{"formula": "AlGa5N6", "sg": "Pmm2, #25", "case": "neutral nitrogen vacancy (site 4 of 4), 48 atoms per supercell, pure elements as reference", "xc": "SevenNet-l3i5+D3(BJ) (machine-learned potential)", "formation energy [eV]": 4.53}
{"formula": "(010)-oriented BaI4 surface", "sg": "P-1, #2", "case": "thickness t = 15.7 Å", "xc": "DFT-HSE06", "remark": "doubtful: it includes the strain energy of another functional's geometry", "γ_surf [J m-2]": 0.15}
{"formula": "PbTe2", "sg": "Pa-3, #205", "case": "neutral tellurium vacancy, 24-atom supercell", "xc": "DSH", "calculated largest gap near EF [eV]": 0.651, "calculated E_LUMO − E_HOMO [eV]": 0.651}
{"formula": "Ag5Al", "sg": "Cmmm", "case": "neutral Ag vacancy (site 3 of 3), 36-atom cell, Ag-rich", "xc": "DFT-HSE06", "remark": "doubtful: it includes the strain energy of another functional's geometry", "formation energy [eV]": 0.78}